Computed values

Formula & Space group & Case & Method & Mean radial shift ⟨Δr⟩ of the defect's first neighbours (negative if inward) [angstrom] & Maximum displacement of a host atom from its unrelaxed position [angstrom] \\
\hline
TlCl & Fm-3m & neutral Tl vacancy, 32-atom cell & DFT (PBE) & 0.099 & 0.099 \\
orthorhombic ordered Sn0.5Si0.375Ge0.125O2 & Imm2, No. 44 & neutral V_O defect (site 6 of 8), 24-atom supercell & DFT (PBE) & 0.015 & 0.669 \\
monoclinic ordered In0.8Ga0.2P0.6As0.4 & Cm, No. 8 & neutral V_In defect (next to 3 As and 1 P), 30-atom supercell & DFT (PBE) & -0.330 & 0.373 \\
trigonal V2Si3C5 & P3m1, No. 156 & neutral v_Si defect (site 2 of 3), 40-atom supercell & DFT (PBE) & 0.245 & 0.269 \\